Simulation summary

[r2SCAN+rVV10] H-terminated GaN(0001), neutral As atom on N's site, 3/4 ML H, 1.05 nm² supercell: net Bader charge on the As atom in the second atomic layer = -0.86 e, Bader charge of As in the fifth subsurface layer = -1.02 e